a-SiO2 with OH coverage of 4.1 nm⁻², surface O atom (bonded to Si, and to B of the adsorbate; accepting an H bond from O; 0.7 Å below the adsorbate-free surface's top heavy atom) beside reacted BH3 (split into BH2 (on O) and H (on Si)), coverage 0.69 per nm²; PBEsol ΔSCF on r²SCAN+rVV10 geometries (remark: its lab check passed, but had no case like this; one small patch, and a learned potential made the glass; the surface is metastable, as it has a lower form; other products may be lower); core-level O 1s binding energy (from the vacuum level of the adsorbate-free surface, calibrated to one measured line): 538.90 eV; core-level O 1s binding-energy shift (relative to the substrate's own line): 0.73 eV